DFT results

crystal; symmetry; case; method; remark; result
Al1 Ta4 Te8; F-43m; -; GGA-PBE; -; heat of formation -0.35 eV/atom
ordered In0.6Ga0.4As0.2Sb0.8; R3m; -; vdW-DF-cx; -; V/N 32.0 A^3/atom
ordered W0.5Mo0.5Se2; -; nanosheet, biaxial in-plane strain ε = +3%; GGA-PBEsol; doubtful; directionally averaged hole effective mass (harmonic mean) 0.480 m_e
3R-MoSSe; -; -; PBE+D3(BJ); -; heat of formation -0.84 eV/atom
C3 Li2 Sn2; R3m; -; r²SCAN; -; theoretical E_gap 0.00 eV
Cu2S; I41/amd; +2.25% biaxial strain in the (001) plane, other dimensions held; GGA-PBEsol; -; "mean nearest-neighbour (NN) spacing 2.256 Å; smallest first-neighbour distance of sulfur 2.256 Å; maximum distance from S to its first-shell neighbors 2.256 Å"
Ge3 Si5 Sn4; Cm; +2% equibiaxial strain in (100); SevenNet-l3i5 (machine-learned potential); -; V/N 27.9 A^3/atom
Cd2 Mg1 Se3; P6_3mc; -; AM05; -; theoretical E_gap 1.18 eV